First-principles data

compound & space group & case & theory & remark & result \\
\hline
tetragonal PbSeSn$_{4}$Te$_{4}$ & I4/mmm & - & AM05 & - & calculated band gap 0.00 eV \\
orthorhombic Pd$_{2}$PtSc$_{5}$ & Fmmm & neutral Sc-on-Pt antisite (Sc$_{\mathrm{Pt}}$), calculated in a cell of 32 atoms & SOGGA11 & - & electronic density of states near the Fermi level (within about 0.4 eV) 1.111 states/eV per atom \\
monoclinic CoCu$_{7}$ & P2$_{1}$/m & (010) surface plane, t$_{film}$ = 5.0 Å & HSEsol & doubtful: it includes the strain energy of another functional's geometry & surface energy γ 1.82 J m⁻² \\
ilmenite-type O$_{3}$SiZn & - & Si-site Ru (Ru$_{\mathrm{Si}}$), 1/8 substitution & HSE06 & - & calculated energy of the lowest unoccupied state relative to the highest occupied state 2.358 eV; total magnetic moment per cell 2 μ_B; maximum local spin moment 1.331 μ_B \\
trigonal Br$_{6}$GeSbTl & P312 & (11$\bar{2}$0) surface plane, t$_{film}$ = 10.7 Å & HISS & doubtful: the cells may differ in a second way, such as a distortion that only some of them made, so their differences needn't come from the stated change & calculated band gap 3.27 eV \\
NbRu2RhAl2 & P4mm & - & r2SCAN & - & cell volume per atom 14.2 A^3/atom \\
tetragonal CuSc$_{2}$Se$_{4}$ & I4$_{1}$/amd & - & HSE12s & - & electronic density of states near the Fermi level (within about 0.4 eV) 0.358 states/eV per atom \\
tetragonal Ag$_{2}$CuPSe$_{4}$ & I$\bar{4}$ & P-site Si (Si$_{\mathrm{P}}$), 1/5 substitution & optB88-vdW & doubtful: it includes the strain energy of another functional's geometry & ΔE$_{sub}$ -1.15 eV \\
cubic Ca$_{2}$HgSn & Fm$\bar{3}$m & (110) surface plane, t$_{film}$ = 16.0 Å & HSE06 & - & calculated band gap 0.15 eV \\
cubic Cu$_{4}$NbRh & F$\bar{4}$3m & neutral Nb-on-Rh antisite (Nb$_{\mathrm{Rh}}$), calculated in a cell of 24 atoms & PBEsol & - & electronic density of states near the Fermi level (within about 0.4 eV) 0.672 states/eV per atom \\
tetragonal Br$_{5}$In$_{2}$K$_{3}$ & I4/mmm & - & OFR2 & - & hole effective mass (harmonic mean over directions) 0.494 m0 \\
cubic CGa$_{2}$V$_{3}$ & P4$_{1}$32 & Ga-site Al (Al$_{\mathrm{Ga}}$), 1/8 substitution & r2SCAN & - & ΔE$_{sub}$ -0.14 eV \\
rhombohedral Ba$_{4}$Ca$_{3}$SrTe$_{8}$ & R$\bar{3}$m & - & r2SCAN+rVV10 & - & hole effective mass (harmonic mean over directions) 0.395 m0 \\
Y2Pt3ZnGa4 & C222 & - & HISS & - & electronic density of states near the Fermi level (within about 0.4 eV) 0.395 states/eV per atom \\
tetragonal La$_{8}$Pd$_{5}$Pt & I$\bar{4}$ & neutral vacancy on the La sublattice (V$_{\mathrm{La}}$) (next to 3 Pd), 28 atoms per supercell, pure elements as reference & PBEsol & - & ΔE$_{f}$ 1.76 eV \\
Y2ScAlO6 & P21/c & (010) surface, 11.1 Å film & HSE12 & - & VBM depth below vacuum 7.35 eV \\
tetragonal Ge$_{6}$PbSi & I$\bar{4}$ & - & GFN1-xTB (tight binding) & - & cell volume per atom 25.7 A^3/atom \\
RbKFe2Se4 & C2 & - & r2SCAN+rVV10 & - & maximum local spin moment 3.392 μ_B \\
rhombohedral AlCuMo$_{2}$Ru$_{4}$ & R$\bar{3}$m & (11$\bar{2}$0) surface plane, t$_{film}$ = 4.3 Å & HSE06 & doubtful: it includes the strain energy of another functional's geometry & surface energy γ 2.73 J m⁻² \\
trigonal Al$_{3}$NiPt & P3m1 & - & rev-vdW-DF2 & - & electronic density of states near the Fermi level (within about 0.4 eV) 0.240 states/eV per atom \\
tetragonal PdTa & P4/nmm & Pd-site Ga (Ga$_{\mathrm{Pd}}$), 1/16 substitution & MACE-MPA-0 (machine-learned potential) & - & ΔE$_{sub}$ 0.40 eV \\
orthorhombic Si$_{3}$Ti$_{2}$ & Fmmm & Si-site Sb (Sb$_{\mathrm{Si}}$) (site 1 of 2), 1/18 substitution & HSE06 & - & electronic density of states near the Fermi level (within about 0.4 eV) 0.278 states/eV per atom \\
tetragonal Pd$_{4}$Ti & I4/m & neutral vacancy on the Ti sublattice (V$_{\mathrm{Ti}}$), calculated in a cell of 30 atoms & r2SCAN & - & electronic density of states near the Fermi level (within about 0.4 eV) 0.773 states/eV per atom \\
monoclinic N$_{7}$PTi$_{5}$Zr$_{3}$ & C2 & far configuration & r2SCAN & - & minimum P–P separation 5.348 angstrom \\
tetragonal As$_{4}$Ga$_{2}$MgSn & I$\bar{4}$2m & - & r2SCAN & - & cell parameter a 5.848 angstrom; unit-cell parameter c 11.75 angstrom \\
monoclinic Ni$_{4}$Si$_{12}$TiZr & C2/m & - & LDA & doubtful: it includes the strain energy of another functional's geometry & formation energy from the elements -0.35 eV/atom \\
monoclinic Al$_{2}$Y$_{3}$Zn$_{9}$ & C2/m & Al-site Pb (Pb$_{\mathrm{Al}}$), 1/4 substitution & PBEsol & - & ΔE$_{sub}$ 0.78 eV \\
tetragonal Ga$_{2}$Y$_{3}$Zn & P4/mmm & - & PBEsol & - & C44 58.65 GPa; VRH Poisson's ratio 0.262; isotropic aggregate V$_{P}$ 4.577 km/s; polycrystalline transverse sound velocity 2.600 km/s; Debye temperature (elastic) 307.6 K \\
tetragonal Cd$_{4}$FeOSe$_{4}$ & I$\bar{4}$ & (100) surface plane, t$_{film}$ = 4.5 Å & PBEsol+DMFT & - & calculated band gap 0.00 eV \\
anti-B-sesquioxide-type Mg$_{3}$N$_{2}$ & - & (100) surface plane, t$_{film}$ = 15.3 Å & HSE06 & - & conduction band minimum below the vacuum level 3.05 eV \\
PdFe2Cu2Ni2 & P-1 & - & MACE-MPA-0 (machine-learned potential) & - & cell volume per atom 12.3 A^3/atom \\
Fr2PoCl4Br2 & I4/mmm & - & PBEsol & - & minimum optical phonon frequency ω$_{min}$ at the Γ point (imaginary modes negative) 27.81 cm^-1; one-third of the trace of the high-frequency dielectric tensor 3.564; isotropically averaged refractive index n(λ → ∞) 1.888; birefringence (n$_{e}$ − n$_{o}$) 0.076 \\